LAK on r2SCAN geometries predicts that an O atom (bonded to 1 In and 3 Zn; to 1 In and 2 Zn without the defect; 3.98 Å from the defect) at interstitial H (charge -1; as a hydroxyl; nearest metals Zn at 2.4 Å, Zn at 2.5 Å, In at 2.5 Å, Zn at 2.5 Å and In at 2.9 Å) in In-Ga-Zn oxide (amorphous, 5:1:6 metal atomic ratio) (remark: such values missed their lab check; a learned potential made the glass; metals trap two of the electrons, and in HSE06 such forms are almost never as stable as charge +1; includes a lasting rearrangement of the glass) has a C_Q (e²qQ/h) of ¹⁷O of 4.46 MHz.

DFT (r2SCAN) predicts that an O atom (bonded to 1 In, 1 Ga and 1 Zn at 1.83 to 2.07 Å) in In-Ga-Zn oxide (amorphous, 2:1:1 metal atomic ratio) (quenched sample no. 6, free of defects) (remark: such values missed their lab check; a learned potential made the glass) has a C_Q (e²qQ/h) of ¹⁷O of 4.15 MHz and an electric-field-gradient (EFG) asymmetry η of 0.78.

DFT (r2SCAN) predicts that an O atom (bonded to 3 In and 1 Ga at 1.95 to 2.26 Å) in melt-quenched amorphous InGaZnO<sub>4</sub> (quench rate 3 K/ps) (quenched sample no. 7, free of defects) (remark: such values missed their lab check; a learned potential made the glass) has a C_Q (e²qQ/h) of ¹⁷O of 2.43 MHz and an electric-field-gradient (EFG) asymmetry η of 0.63.

LAK on r2SCAN geometries gives an O atom (bonded to 1 In, 1 Ga and 1 Zn; 3.01 Å from the defect) at an O vacancy (charge 0; the missing O was bonded to 1 In, 1 Ga and 2 Zn; nearest metals Zn at 1.6 Å, Zn at 1.7 Å, In at 2.1 Å, Ga at 2.9 Å and Ga at 3.7 Å) in In-Ga-Zn oxide (amorphous, 1:1:2 metal atomic ratio) (remark: such values missed their lab check; a learned potential made the glass; includes a lasting rearrangement of the glass) a C_Q (e²qQ/h) of ¹⁷O of 4.02 MHz.

r2SCAN with semicore states gives an O atom (bonded to 1 In and 2 Zn at 1.92 to 2.04 Å) in In-Ga-Zn oxide (amorphous, 3:1:2 metal atomic ratio) (quenched sample no. 7, free of defects) (remark: such values missed their lab check; a learned potential made the glass) a C_Q (e²qQ/h) of ¹⁷O of 3.07 MHz.

HSE06 on r2SCAN geometries predicts that an O atom (bonded to 1 Ga and 2 Zn; 3.94 Å from the defect) at interstitial H (charge +1; as a hydroxyl; nearest metals Zn at 2.4 Å, Zn at 2.4 Å, Zn at 2.5 Å, Ga at 2.6 Å and Ga at 2.7 Å) in amorphous ternary oxide containing gallium and zinc in a mole ratio of 1 to 1 (remark: such values missed their lab check; a learned potential made the glass; includes a lasting rearrangement of the glass) has a C_Q (e²qQ/h) of ¹⁷O of 5.45 MHz.

LAK on r2SCAN geometries gives an O atom (bonded to 1 In and 3 Zn; 3.58 Å from the defect) at interstitial H (charge -1; as a hydroxyl; nearest metals Ga at 2.4 Å, Zn at 2.5 Å, Zn at 2.5 Å, In at 2.5 Å and Zn at 2.6 Å) in In-Ga-Zn oxide (amorphous, 2:1:3 metal atomic ratio) (remark: such values missed their lab check; a learned potential made the glass; it may ionize in a larger cell; metals trap two of the electrons, and in HSE06 such forms are almost never as stable as charge +1; includes a lasting rearrangement of the glass) a C_Q (e²qQ/h) of ¹⁷O of -2.22 MHz.

HSE06 on r2SCAN geometries gives an O atom (bonded to 1 In, 1 Ga and 1 Zn; 3.21 Å from the defect) at an O vacancy holding one H (charge -1; as H on metal; the missing O was bonded to 1 In, 1 Ga and 1 Zn; nearest metals Ga at 1.9 Å, Zn at 1.9 Å, In at 2.2 Å, In at 3.5 Å and Ga at 3.5 Å) in In-Ga-Zn oxide (amorphous, 2:1:2 metal atomic ratio) (remark: such values missed their lab check; a learned potential made the glass; it may ionize in a larger cell; metals trap two of the electrons, and in HSE06 such forms are almost never as stable as charge +1) a C_Q (e²qQ/h) of ¹⁷O of 4.31 MHz.

r2SCAN with semicore states gives an O atom (bonded to 3 In and 1 Zn at 2.13 to 2.25 Å) in In-Ga-Zn oxide (amorphous, 2:2:1 metal atomic ratio) (quenched sample no. 5, free of defects) (remark: such values missed their lab check; a learned potential made the glass) a C_Q (e²qQ/h) of ¹⁷O of 2.80 MHz.

LAK on r2SCAN geometries gives an O atom (bonded to 3 In at 2.02 to 2.23 Å) in In-Ga-Zn oxide (amorphous, 4:1:1 metal atomic ratio) (quenched sample no. 1, free of defects) (remark: such values missed their lab check; a learned potential made the glass) a C_Q (e²qQ/h) of ¹⁷O of 5.19 MHz.

DFT (r2SCAN) predicts that an O atom (bonded to 1 In and 2 Ga; 3.59 Å from the defect) at an O vacancy (charge +2; the missing O was bonded to 1 In and 2 Ga; nearest metals Ga at 2.0 Å, In at 2.4 Å, Ga at 2.6 Å, Zn at 2.6 Å and In at 3.2 Å) in In-Ga-Zn oxide (amorphous, 1:2:1 metal atomic ratio) (remark: such values missed their lab check; a learned potential made the glass; includes a lasting rearrangement of the glass) has a C_Q (e²qQ/h) of ¹⁷O of 5.22 MHz and an electric-field-gradient (EFG) asymmetry η of 0.31.

LAK on r2SCAN geometries predicts that an O atom (bonded to 2 In and 1 Ga; 3.22 Å from the defect) at interstitial H (charge -1; as H on metal; nearest metals In at 1.9 Å, In at 2.0 Å, In at 2.4 Å, Ga at 2.7 Å and Ga at 3.2 Å) in amorphous In-Ga oxide (In:Ga = 2:1) (remark: such values missed their lab check; a learned potential made the glass; usually not the lowest form at this charge) has a C_Q (e²qQ/h) of ¹⁷O of 3.18 MHz.

HSE06 on r2SCAN geometries predicts that an O atom (bonded to 2 In and 1 Zn; to 3 In and 1 Zn without the defect; 2.83 Å from the defect) at an O vacancy (charge 0; the missing O was bonded to 3 In and 1 Zn; nearest metals In at 1.7 Å, In at 1.9 Å, Zn at 2.2 Å, In at 2.7 Å and In at 3.5 Å) in In-Ga-Zn oxide (amorphous, 5:1:3 metal atomic ratio) (remark: such values missed their lab check; a learned potential made the glass) has a C_Q (e²qQ/h) of ¹⁷O of -2.85 MHz.

DFT (r2SCAN) predicts that an O atom (bonded to 1 In and 2 Ga; 2.73 Å from the defect) at interstitial H (charge +1; as a hydroxyl; nearest metals In at 2.5 Å, In at 2.7 Å, In at 2.7 Å, In at 2.9 Å and Ga at 2.9 Å) in In-Ga-Zn oxide (amorphous, 3:2:1 metal atomic ratio) (remark: such values missed their lab check; a learned potential made the glass) has a C_Q (e²qQ/h) of ¹⁷O of 5.32 MHz and an electric-field-gradient (EFG) asymmetry η of 0.65.

HSE06 on r2SCAN geometries gives an O atom (bonded to 1 In, 1 Ga and 1 Zn; 2.56 Å from the defect) at an O vacancy holding two H (charge 0; as two H on metals; the missing O was bonded to 1 In, 1 Ga and 2 Zn; nearest metals Zn at 1.7 Å, Ga at 1.9 Å, Zn at 2.3 Å, In at 2.4 Å and Zn at 3.5 Å) in In-Ga-Zn oxide (amorphous, 1:3:2 metal atomic ratio) (remark: such values missed their lab check; a learned potential made the glass) a C_Q (e²qQ/h) of ¹⁷O of 5.71 MHz.

LAK on r2SCAN geometries predicts that an O atom (bonded to 2 In and 2 Ga; 2.85 Å from the defect) at an O vacancy holding one H (charge -1; as H on metal; the missing O was bonded to 3 In and 1 Zn; nearest metals In at 2.2 Å, In at 2.2 Å, Zn at 2.3 Å, In at 2.3 Å and Ga at 3.2 Å) in In-Ga-Zn oxide (amorphous, 4:2:3 metal atomic ratio) (remark: such values missed their lab check; a learned potential made the glass; it may ionize in a larger cell; metals trap two of the electrons, and in HSE06 such forms are almost never as stable as charge +1) has a C_Q (e²qQ/h) of ¹⁷O of 2.89 MHz.

LAK on r2SCAN geometries predicts that an O atom (bonded to 4 In; 2.68 Å from the defect) at an O vacancy holding two H (charge 0; as two H on metals; the missing O was bonded to 4 In; nearest metals In at 2.0 Å, In at 2.1 Å, In at 2.9 Å, In at 3.2 Å and In at 3.6 Å) in In<sub>2</sub>O<sub>3</sub> in the amorphous state (remark: such values missed their lab check; a learned potential made the glass; the structure isn't a minimum in HSE06) has a C_Q (e²qQ/h) of ¹⁷O of -2.06 MHz.

LAK on r2SCAN geometries gives an O atom (bonded to 1 In and 2 Zn; 3.14 Å from the defect) at an O vacancy (charge 0; the missing O was bonded to 1 In and 3 Zn; nearest metals In at 1.7 Å, Zn at 1.7 Å, Zn at 1.7 Å, Zn at 2.6 Å and Zn at 3.3 Å) in amorphous ternary oxide containing indium and zinc in a mole ratio of 1 to 1 (remark: such values missed their lab check; a learned potential made the glass) a C_Q (e²qQ/h) of ¹⁷O of 4.01 MHz.

DFT (r2SCAN) gives an O atom (bonded to 1 Ga and 3 Zn; 3.95 Å from the defect) at an O vacancy holding one H (charge -1; as H on metal; the missing O was bonded to 2 Ga and 2 Zn; nearest metals Ga at 1.3 Å, Zn at 1.8 Å, Zn at 2.0 Å, Zn at 3.1 Å and Ga at 3.6 Å) in In-Ga-Zn oxide (amorphous, 1:3:6 metal atomic ratio) (remark: such values missed their lab check; a learned potential made the glass; metals trap two of the electrons, and in HSE06 such forms are almost never as stable as charge +1; includes a lasting rearrangement of the glass) a C_Q (e²qQ/h) of ¹⁷O of -2.65 MHz and an electric-field-gradient (EFG) asymmetry η of 0.30.

r2SCAN with semicore states predicts that an O atom (bonded to 1 In and 2 Ga at 1.91 to 2.13 Å) in In-Ga-Zn oxide (amorphous, 2:3:1 metal atomic ratio) (quenched sample no. 1, free of defects) (remark: such values missed their lab check; a learned potential made the glass) has a C_Q (e²qQ/h) of ¹⁷O of 5.42 MHz.

LAK on r2SCAN geometries gives an O atom (bonded to 3 Ga; 3.71 Å from the defect) at interstitial H (charge -1; as a hydroxyl; nearest metals Ga at 2.4 Å, Ga at 2.4 Å, Zn at 2.9 Å, Ga at 2.9 Å and Ga at 3.3 Å) in amorphous ternary oxide containing gallium and zinc in a mole ratio of 5 to 1 (remark: such values missed their lab check; a learned potential made the glass; metals trap two of the electrons, and in HSE06 such forms are almost never as stable as charge +1) a C_Q (e²qQ/h) of ¹⁷O of 4.53 MHz.

HSE06 on r2SCAN geometries predicts that an O atom (bonded to 1 In, 1 Ga and 1 Zn; 2.85 Å from the defect) at an O vacancy holding two H (charge 0; as two H on metals; the missing O was bonded to 1 In and 3 Zn; nearest metals Zn at 1.9 Å, Zn at 2.1 Å, Zn at 2.3 Å, In at 2.6 Å and Zn at 3.1 Å) in amorphous In-Ga-Zn oxide (In:Ga:Zn = 1:1:4) (remark: such values missed their lab check; a learned potential made the glass) has a C_Q (e²qQ/h) of ¹⁷O of 4.42 MHz.

r2SCAN with semicore states predicts that an O atom (bonded to 2 Ga and 2 Zn at 1.86 to 2.15 Å) in amorphous Ga-Zn oxide (Ga:Zn = 1:2) (defect-free, quenched sample 2) (remark: such values missed their lab check; a learned potential made the glass) has a C_Q (e²qQ/h) of ¹⁷O of 3.52 MHz.

r2SCAN with semicore states predicts that an O atom (bonded to 4 In at 2.15 to 2.21 Å) in amorphous In-Ga-Zn oxide (In:Ga:Zn = 10:1:1) (defect-free, quenched sample 4) (remark: such values missed their lab check; a learned potential made the glass; the sign means little, as η is near 1) has a C_Q (e²qQ/h) of ¹⁷O of -1.05 MHz.